Q: What does PBEsol give for trigonal Zn<sub>7</sub>CaO<sub>8</sub> (space group No. 156) (+0.75% biaxial strain parallel to (10-10)) (remark: doubtful)?
A: The ε<sub>s</sub> is 10.0.

Task: estimate the PBEsol result for orthorhombic CdPbSe<sub>2</sub> (space group No. 26).
Answer: ε<sub>s</sub> 13.4